When Ca on Ga's site next to a vacancy of Ga in β-Ga2O3 (C2/m) (on the Ga site with 4 O neighbours at a mean 1.84 Å and the Ga site with 6 O neighbours at a mean 2.00 Å, net spin 1 μB at charge -1 and 0 μB at charge -2) is calculated with DFT-HSE06 (remark: one charge is never the lowest (negative U); the carrier changes its orbital on the way; the host also self-traps holes; from an extrapolated curve; such barriers missed their lab check, and real ones can be far lower), the classical capture barrier from the configuration-coordinate curves (hole capture at charge -2) is 0.09 eV.
We ran harmonic transition-state theory on RPBE//rev-vdW-DF2 on the reaction Mo((CH3)3CN)2(N(CH3)2)2* → Mo((CH3)3CN)2(CH3NCH2)(N(CH3)2)* + H* on Mo(321) precovered with 1.8 (CH3)3CN per nm² (1.67 nm² cell) (remark: it may split as it lands; may be too fast, as any rise to the separated fragments isn't counted; the reactant is unbound in this method, so this means little) and found that its log10 of the forward rate constant in s⁻¹ (200 °C) is -7.2, its log10 of the forward rate constant in s⁻¹ (300 °C) is -3.8 and its log10 of the forward rate constant in s⁻¹ (400 °C) is -1.4.